RPBE + dilute-defect thermodynamics run on AlRh [Pm3̄m, no. 221], missing Al atom (V_{Al}) (remark: not checked against measurements) finished: effective formation energy at low temperature (stoichiometric crystal) = 0.76 eV
harmonic transition-state theory on RPBE//rev-vdW-DF2 run on reaction N₂H₄* + Cl* → NH₂NH* + HCl* on Rh(111) precovered with 6.0 Cl per nm², slab area 1.01 × 10⁻¹⁴ cm² per cell finished: log10 of the forward rate constant in s⁻¹ (200 °C, per site at unit coverages) = -1.1, log10 of the forward rate constant in s⁻¹ (300 °C, per site at unit coverages) = 1.4, log10 of the forward rate constant in s⁻¹ (400 °C, per site at unit coverages) = 3.2, log10 of the backward rate constant in s⁻¹ (300 °C, per site at unit coverages) = 6.9
r2SCAN+rVV10 run on 4-atom Mo cluster on hydroxylated monoclinic HfO2(-111), with 2.3 terminal OH and 2.3 bridging OH per nm², most stable configuration found, no reaction with the surface (remark: this method missed its lab check; rests on an intact structure that is metastable against reacting with the surface) finished: binding energy per atom against isolated adatoms (positive if bound) = 1.90 eV, energy per atom relative to the bulk metal = 2.76 eV, binding energy per atom against free atoms (positive if bound) = 3.22 eV, energy to split into adsorbed clusters of 2 and 2 atoms = 2.83 eV
GGA-PBEsol run on a 3-atom Mo cluster on bare RuO2(110), lowest flat-lying form (remark: the slab's magnetism may be an artefact) finished: shortest Mo-Mo distance within the cluster = 2.52 Å, shortest distance to a surface O atom = 1.81 Å, net Bader charge on the cluster = 3.63 e, net Hirshfeld spin moment on the cluster = 0.6 μB, adhesion energy against the free cluster frozen in this shape (positive if bound) = 15.00 eV
rev-vdW-DF2 run on Al(CH3CH(CH2)CH3)Br adsorbed on Al-terminated γ-TiAl(110) finished: net Bader charge on the adsorbate = -0.60 e, work function change on adsorption (one adsorbate per 1.37 nm²) = 0.12 eV, highest harmonic wavenumber of the adsorbate = 2993 cm-1
ωB97M-V//ωB97X-D3(BJ) run on gaseous AlMe2(SH), name: dimethyl(sulfanyl)aluminium finished: change in the cation's energy on relaxing from the neutral's geometry = -0.57 eV
transition-state theory on ωB97M(2)//PBE0-D3(BJ) run on gas-phase reaction Mn(MeCp)(CO)3 + HF → MnF(CO)3 + MeCpH (remark: not checked against measurements; the saddle lies below the separated products; far from the other functionals; the barrier from the reactants' complex may be much higher) finished: log10 of the rate per molecule in s⁻¹ under 100 Pa of the co-reactant (200 °C) = -20.7, log10 of the rate per molecule in s⁻¹ under 100 Pa of the co-reactant (300 °C) = -16.5, log10 of the rate per molecule in s⁻¹ under 100 Pa of the co-reactant (400 °C) = -13.6
r²SCAN run on InGaZnO₄ (amorphous), O atom (bonded to 1 In and 2 Ga; 2.63 Å from the defect) at interstitial H (charge -1; as H on metal; nearest metals Zn at 1.6 Å, Zn at 1.8 Å, Ga at 2.6 Å, Zn at 2.7 Å and In at 3.2 Å) (remark: such values missed their lab check; a learned potential made the glass; usually not the lowest form at this charge) finished: quadrupole coupling C_Q of ¹⁷O = 6.37 MHz, field-gradient asymmetry η = 0.47
transition-state theory on RPBE//r2SCAN+rVV10 run on α-cristobalite SiO₂(101) terminated by 4.9 non-geminal single silanol groups per nm², reaction O-SiMe3* + SiCl4 → O-SiCl3* + SiMe3Cl (inhibitor's displacement; following O-H* + SiMe3(NMe2) → O-SiMe3* + HNMe2; the grafted Si is bonded to one O of the surface), slab model with a 1.63 nm² lateral cell (remark: not checked against measurements) finished: log10 of the rate of crossing the barrier in s⁻¹ (from the gas at 1 Torr, per free site, 100 °C) = -57.4, log10 of the rate of crossing the barrier in s⁻¹ (from the gas at 1 Torr, per free site, 200 °C) = -45.4, log10 of the rate of crossing the barrier in s⁻¹ (from the gas at 1 Torr, per free site, 300 °C) = -37.6, log10 of the rate of crossing the barrier in s⁻¹ (from the gas at 1 Torr, per free site, 400 °C) = -32.0
HSE run on A-type La₂O₃, Mn substitutional on La (Mn_{La}), spin-polarized, total moment 3 μB at charge state +1 and 4 μB at charge state 0, not the lowest-energy structure but a metastable one at charge state 0 (remark: one charge is never the lowest (negative U); the host also self-traps holes; such energies were too low in their lab check) finished: vertical emission energy if radiative (hole capture at charge 0) = 0.21 eV, vertical photoionization energy (hole release from charge +1) = 3.33 eV
HISS run on Si-I, Cd interstitial (Cdᵢ), M_tot = 0 μ_B at q = +2, M_tot = 1 μ_B at q = +1 (remark: one charge is never the lowest (negative U); such values missed their lab check) finished: emission width at 0 K (electron capture at charge +2) = 0.04 eV, emission width at 0 K (hole capture at charge +1) = 0.05 eV
PBEsol + Boltzmann transport with a constant mean free path run on InNbS₂ [P6̄m2, no. 187], cell and coordinates from the r²SCAN meta-GGA (remark: the same calculation in r2SCAN missed its lab check) finished: apparent carrier density from the size of the mean Hall coefficient at 295 K = 3.22 ×10²² cm⁻³, Hall mobility at 295 K per nm of mean free path = 0.737 cm²/(V s)